DFT results

[DFT-HSE06] cubic perovskite CsCaF3 (Pm-3m): theoretical smallest direct gap = 9.24 eV
[DFT-HSE06] Ag₃PSe₄ (#31): theoretical smallest direct gap = 1.58 eV